Computed values

formula & case & theory & length of the shortest silicon–hydrogen bond [angstrom] & Si-H bond length (max) [angstrom] & length of the Si–N bond [angstrom] & bond length between adsorbate Si and surface O [angstrom] & vertical offset Δz from the highest non-H atom of the pre-adsorption surface [angstrom] \\
\hline
bare monoclinic ZrO2(-111) & Si atom (bonded to 3 H and N, and to O of the surface) of intact adsorbed SiH3(NiPr2), coverage 0.75 per nm² & r2SCAN+rVV10 & 1.48 & 1.64 & 1.76 & 1.71 & 1.1 \\